Computed values

Q: What does transition-state theory on r2SCAN+rVV10 give for (1,3-cyclohexadiene)(p-cymene)ruthenium adsorbed on amorphous SiO2 film surface with an areal OH density of 4.1/nm² (surface cell area 1.45 nm²) (remark: not checked against measurements; one patch of a glass that a learned potential made; the slab has a lower form)?
A: The Arrhenius desorption activation energy of the intact molecule at 250 °C is 1.14 eV, the log10 of the attempt frequency for molecular desorption in s⁻¹ at 250 °C is 19.0, the common logarithm of k_des in s⁻¹ for the molecularly adsorbed species leaving intact at 150 °C is 5.4, the common logarithm of k_des in s⁻¹ for the molecularly adsorbed species leaving intact at 250 °C is 8.0, the common logarithm of k_des in s⁻¹ for the molecularly adsorbed species leaving intact at 350 °C is 9.8 and the common logarithm of k_des in s⁻¹ for the molecularly adsorbed species leaving intact at 450 °C is 11.0.

Q: What does transition-state theory on rev-vdW-DF2//r2SCAN+rVV10 give for (benzene)(1,3-cyclohexadiene)ruthenium adsorbed on a full inhibitor layer of acetic acid (bound by AcOH + NH2* → C2H3O2* + NH3; 4.3 per nm²) on amorphous Si3N4 surface with 4.3 NH2 nm⁻² and 4.3 NH nm⁻² (surface cell area 1.16 nm²) (remark: not checked against measurements; one patch of a glass that a learned potential made; the slab has a lower form; with estimated vibrations)?
A: The Arrhenius desorption activation energy of the intact molecule at 250 °C is 0.60 eV, the common logarithm of k_des in s⁻¹ for the molecularly adsorbed species leaving intact at 150 °C is 10.8, the common logarithm of k_des in s⁻¹ for the molecularly adsorbed species leaving intact at 250 °C is 12.2 and the common logarithm of k_des in s⁻¹ for the molecularly adsorbed species leaving intact at 350 °C is 13.1.

Q: What does transition-state theory on rev-vdW-DF2//r2SCAN+rVV10 give for bis(ethylcyclopentadienyl)ruthenium adsorbed on a full inhibitor layer of butanal (bound by butanal → C4H7O* + ½ H2; 3.8 per nm²) on bare Ru(0001) (1.57 nm² cell) (remark: not checked against measurements; with estimated vibrations)?
A: The Arrhenius desorption activation energy of the intact molecule at 250 °C is 0.59 eV, the common logarithm of k_des in s⁻¹ for the molecularly adsorbed species leaving intact at 150 °C is 11.2 and the common logarithm of k_des in s⁻¹ for the molecularly adsorbed species leaving intact at 250 °C is 12.6.